DFT results

According to r2SCAN, SrAg2PbGe (space group Imm2) has a cell volume per atom of 24.4 A^3/atom.